Computed values

Q: What does r²SCAN give for a Zn atom (bonded to 4 O; 3.99 Å from the defect) at interstitial H (charge +1; as a hydroxyl; nearest metals Ga at 2.3 Å, Zn at 2.4 Å, Ga at 2.5 Å, Ga at 2.5 Å and Zn at 2.6 Å) in a-Ga-Zn-O (cation ratio Ga:Zn = 2:1) (remark: such values missed their lab check; a learned potential made the glass)?
A: The electric quadrupole interaction constant C_Q(⁶⁷Zn) is -24.6 MHz and the EFG asymmetry parameter η is 0.89.

Task: estimate the HISS + transition-state theory with r2SCAN prefactors result for a molecule of H2 occupying an interstice in an amorphous oxide of In and Ga in the atomic ratio 1:2 (mean of void-adjacent sites) (remark: a learned potential made the glass; not checked against measurements).
Answer: log10 of the lowest-barrier hop's rate per second, charge 0, H2 moving to another site, at 100 °C -0.3, log10 of the lowest-barrier hop's rate per second, charge 0, H2 moving to another site, at 250 °C 3.3 and log10 of the lowest-barrier hop's rate per second, charge 0, H2 moving to another site, at 400 °C 5.3

Task: estimate the DD-RSH-CAM result for Na substituting for Zn in ZnInGaO4 (indium gallium zinc oxide) in R3m, No. 160.
Answer: Na dopant offset from the lattice site at q = +1 0.06 Å

Q: What does r²SCAN give for a Zn atom (bonded to 4 O; 2.44 Å from the defect) at interstitial H (charge +1; as a hydroxyl; nearest metals Zn at 2.4 Å, In at 2.5 Å, Zn at 2.5 Å, In at 2.9 Å and Zn at 3.1 Å) in a-In-Zn-O (cation ratio In:Zn = 2:1) (remark: such values missed their lab check; a learned potential made the glass)?
A: The electric quadrupole interaction constant C_Q(⁶⁷Zn) is 16.6 MHz and the EFG asymmetry parameter η is 0.42.

Task: estimate the HSE06-D3(BJ)//r2SCAN+rVV10 result for the etch step *OH + *OH → *O + H2O(g) (H2O forming from OH and a neighbouring OH; once the site has reacted with 2 HCl) on bare (1-102)-oriented α-Al2O3 surface (cell area 1.22 nm²) (remark: not checked against measurements; a better way to the gas may need less).
Answer: desorption energy E_des of the volatile product 2.47 eV

Q: What does r2SCAN ΔSCF on r2SCAN+rVV10 geometries give for a C atom (bonded to 2 H and 2 C) of intact adsorbed EtCOOH on hydroxylated m-ZrO2(-111) slab with 4.5 bridge-bonded OH per nm² of surface (adsorption density 0.75 nm⁻²) (remark: its lab check passed, but had no case like this; at best metastable, as a reacted form is lower; a bond of the surface opens)?
A: The C 1s binding energy (referenced to the vacuum level of the adsorbate-free surface, calibrated to one measured line) is 290.22 eV.

Q: What does harmonic transition-state theory on RPBE//rev-vdW-DF2 give for decomposition of Si3H8* to SiH3SiH2* + SiH3* on t-MoSi2(112) with Si termination and a precoverage of 9.7 CO/nm² (supercell area of 1.24 nm²) (remark: the surface itself rearranges; the layer rearranges into a lower form than its reference; the layer has a lower arrangement that the search missed; counts from the reactant's rearranged layer; may include a further rebuilding of the surface; only an estimate, as no saddle converged; the reactant is unbound in this method, so this means little)?
A: The base-10 logarithm of the forward reaction rate constant in s⁻¹ at 200 °C is -13.8, the base-10 logarithm of the forward reaction rate constant in s⁻¹ at 300 °C is -8.8 and the base-10 logarithm of the forward reaction rate constant in s⁻¹ at 400 °C is -5.3.

Q: What does r2SCAN with half a core hole give for an O atom (neighbours Ga at 1.88 Å (which has 4 O), Zn at 1.94 Å (4 O), Zn at 2.00 Å (4 O), Zn at 2.01 Å (4 O)) in amorphous Ga-Zn oxide (Ga:Zn = 1:5) (defect-free, quenched sample 7, 1 eV broadening, energy scale calibrated to ZnO's measured peak) (remark: such values missed their lab check; a learned potential made the glass)?
A: The O K-edge onset energy (σ = 0.25 Mb) is 532.82 eV, the centroid energy of the O K-edge absorption spectrum between 528 and 548 eV is 539.07 eV and the O K-edge absorption peak energy (single peak) is 538.3 eV.

Task: estimate the ωB97M-V//ωB97X-D3(BJ) result for the gas-phase dissociative ionization e⁻ + Hf(NMe2)4 → Hf(NMe2)3 + NMe2⁺ (rearranged) + 2 e⁻ (remark: not checked against measurements).
Answer: thermodynamic threshold (T = 0 K) 9.91 eV

Task: estimate the optB86b-vdW on r2SCAN geometries result for vacancy-assisted Ag migration in TiSi2 (titanium disilicide) in Cmcm, No. 63 (Ti-site substitution plus Ti vacancy, a < c < b cell convention) (remark: not checked against measurements; an upper bound; activation energies built on it missed their lab check).
Answer: E_m along [001] 4.15 eV, upper limit of the migration energy within the (010) plane 5.20 eV and peak energy of the highest impurity–vacancy exchange step, measured from the most strongly bound impurity–vacancy pair 3.04 eV

Q: What does PBE0-D3(BJ)//ωB97X-D3(BJ) give for the gas-phase oxidative addition WCp2 + Cl2 → WCp2Cl2 (remark: the same calculation in ωB97M-V missed its lab check on activation energies; strong spin-orbit coupling is left out)?
A: The transition-state enthalpy relative to the separated reactants at 298 K for the triplet pathway is -10.4 kJ/mol.

Task: estimate the HSE06 result for the Cr interstitial in zinc-blende Si0.5Ge0.5 in F-43m, No. 216 (an ordered alloy, charge +1, spin 5/2, about Td symmetry, nucleus: Cr with 4 Si at 2.51 Å and 6 Ge at 2.81 to 2.82 Å, part of the defect and with the most spin) (remark: transition-metal guests' couplings missed their lab check; the orbital term is left out, and may be large).
Answer: ⁵³Cr isotropic HFCC a_iso 18.7 MHz and ⁵³Cr dipolar hyperfine coupling A_dip (A∥ = A_iso + 2A_dip) 0.00 MHz

Q: What does r2SCAN+rVV10 give for Ag-for-Pd substitution in suspended single-layer penta-PdS2?
A: The thermodynamically stable charge state with the Fermi level at mid-gap is 0.00 e.

Task: estimate the HSE06 on r2SCAN geometries result for a Zn atom (bonded to 4 O; 3.19 Å from the defect) at an O vacancy holding two H (charge +2; as one H on metal and a hydroxyl; the missing O was bonded to 1 In, 1 Ga and 1 Zn; nearest metals Ga at 2.1 Å, Zn at 2.2 Å, In at 2.7 Å, Ga at 2.8 Å and Zn at 3.1 Å) in amorphous In-Ga-Zn-O (In:Ga:Zn = 1:4:1) (remark: such values missed their lab check; a learned potential made the glass).
Answer: electric quadrupole interaction constant C_Q(⁶⁷Zn) 9.1 MHz

Task: estimate the LAK with a full core hole on r2SCAN geometries result for an O atom (neighbours Ga at 1.89 Å (which has 4 O), Zn at 2.02 Å (4 O), Zn at 2.04 Å (4 O), In at 2.13 Å (5 O); 2.64 Å from the defect) at an O vacancy (charge +2; the missing O was bonded to 2 In and 2 Ga; nearest metals Ga at 2.2 Å, In at 2.4 Å, In at 2.5 Å, Ga at 3.0 Å and Ga at 3.3 Å) in amorphous In-Ga-Zn oxide (In:Ga:Zn = 2:3:1) (1 eV broadening, energy scale calibrated to ZnO's measured peak) (remark: not checked against measurements; a learned potential made the glass).
Answer: O K-edge absorption intensity at the top of peak 1 of 2 (as a cross section) 1.29 Mb and O K-edge XAS peak cross-section (peak 2 of 2) 0.37 Mb

Q: What does r2SCAN+rVV10 give for one H2 molecule in Na2Si2O5 glass (at one cell's bottleneck, in a ring of 2 Na, 4 Si and 6 O atoms, centred 2.25 Å from the nearest atom of the undisturbed glass, closest contact H to O 2.10 Å) (remark: a learned potential made the glass; one of the path's saddles is unconfirmed, so the barrier may be too low)?
A: The distance covered in the barrier-crossing hop is 3.8 Å, the greatest start-to-end displacement of an atom of the glass matrix in the activated hop is 0.2 Å, the migration energy E_m for that individual jump from its shallower side, computed with coarser settings is 0.29 eV and the migration energy E_m for that individual jump from its deeper side, computed with coarser settings is 0.31 eV.

Q: What does transition-state theory on HSE06-D3(BJ)//r2SCAN+rVV10 with a ωB97M-V cluster correction give for the reaction O-H* + AlMe3 → O-AlMe2* + CH4 (first ligand exchange) on 4H-SiC(0001), with one OH on each top Si atom (cell area 0.98 nm²) (remark: r2SCAN+rVV10 missed its lab check on barriers; a lower path may exist; on the hexagonally stacked one of this polytype's two terraces)?
A: The log_10 k(300 °C) for barrier crossing by the adsorbed reactant (k in s⁻¹) is 7.6 and the log_10 k(400 °C) for barrier crossing by the adsorbed reactant (k in s⁻¹) is 8.3.

Task: estimate the LAK on r2SCAN geometries result for an O atom (bonded to 1 In and 2 Ga; 2.56 Å from the defect) at interstitial H (charge -1; as H on metal; nearest metals In at 1.8 Å, Ga at 2.4 Å, Ga at 2.9 Å, In at 2.9 Å and Zn at 3.0 Å) in amorphous In-Ga-Zn-O (In:Ga:Zn = 3:2:1) (remark: such values missed their lab check; a learned potential made the glass; usually not the lowest form at this charge).
Answer: ¹⁷O quadrupolar coupling constant C_Q 5.43 MHz

Q: What does binary-encounter-Bethe (BEB) theory on G0W0 levels//ωB97X-D3(BJ) give for gaseous BrCl (name: bromine monochloride) (remark: not checked against measurements)?
A: The k_ion (Maxwellian electrons, k_BT = 2 eV) is 1.7e-16 m³/s, the k_ion (Maxwellian electrons, k_BT = 3 eV) is 1.6e-15 m³/s, the k_ion (Maxwellian electrons, k_BT = 5 eV) is 1.1e-14 m³/s and the k_ion (Maxwellian electrons, k_BT = 10 eV) is 5.6e-14 m³/s.

Q: What does r2SCAN + T-matrix and Boltzmann transport give for Au on Ga's site in wurtzite GaN in P63mc (charge -2, no free-carrier scattering, 1e20 defects/cm³) (remark: this method missed its lab check on dopants that give free carriers; the defect's scattering is probably a little low)?
A: The average inverse phonon lifetime due to defects at 1 THz is 0.91 ns⁻¹, the average inverse phonon lifetime due to defects at 1.5 THz is 93 ns⁻¹, the average inverse phonon lifetime due to defects at 2 THz is 160 ns⁻¹, the average inverse phonon lifetime due to defects at 3 THz is 27 ns⁻¹, the average inverse phonon lifetime due to defects at 4 THz is 92 ns⁻¹ and the average inverse phonon lifetime due to defects at 6 THz is 87 ns⁻¹.

Q: What does transition-state theory on r2SCAN+rVV10 give for the reaction O-H* + O-BF2* → (O)2BF* + HF (later ligand exchange; following O-H* + BF3 → O-BF2* + HF; the grafted B is bonded to one O and one OH of the surface) on amorphous SiO2 with 4.1 OH per nm² (1.45 nm² cell) (remark: this method missed its lab check on barriers; one patch of a glass that a learned potential made)?
A: The barrier-crossing rate constant at 100 °C expressed as log10(k/s⁻¹) is 0.3, the barrier-crossing rate constant at 200 °C expressed as log10(k/s⁻¹) is 2.8, the barrier-crossing rate constant at 300 °C expressed as log10(k/s⁻¹) is 4.4 and the barrier-crossing rate constant at 400 °C expressed as log10(k/s⁻¹) is 5.6.

Q: What does r2SCAN+rVV10 give for C (carbon) in P6_3/mmc, No. 194 (graphite-type structure, (10-10)[-12-10] shear, all other stress components relaxed) (remark: not checked against measurements; in r2SCAN+rVV10 an instability sets in before the peak)?
A: The engineering shear strain at peak shear stress is 31.5 %.

Task: estimate the optB88-vdW//rev-vdW-DF2 result for cyclo[CH2CH2CH2CHCH](ads) → cyclo[CH2CH2CHCHCH](ads) + H(ads) over Al-terminated NiAl (100) (remark: not checked against measurements).
Answer: reaction energy at infinite separation of the adsorbed species -0.38 eV

Q: What does HISS give for substitutional Cl at the O site in a-InGaZnO with In:Ga:Zn = 2:1:1 (where the host O had one 1.94 Å bond to Zn and three bonds to In of 2.12, 2.14 and 2.19 Å) (remark: a learned potential made the glass; not checked against measurements; one site in one model; includes a lasting rearrangement of the glass)?
A: The Fermi level, counted upwards from the conduction band minimum, at which the ion takes two electrons and parts into a neutral O vacancy and a distant ion (charge +1) is 0.35 eV.